First-principles data

Compound & Symmetry & System & Method & Result \\
\hline
FePt$_{3}$Cu$_{4}$ & P$\bar{1}$, triclinic & - & r²SCAN & a-axis lattice constant 2.710 angstrom; lattice parameter b 4.598 angstrom; unit cell dimension c 8.669 angstrom; crystal density 13.99 g cm⁻³; mean distance to the closest neighbouring atom 2.614 angstrom; average bond length from Fe to its 12 closest atoms 2.643 angstrom \\
Mn3CuAl4 & P4/mmm & Zn substituting for Mn (site 2 of 2), 1 in 12 & PBEsol & a-axis lattice constant 2.756 angstrom; unit cell dimension c 13.52 angstrom; average distance from the dopant site to its 12 nearest neighbors 2.670 angstrom; relative change in volume per atom 0.640 % \\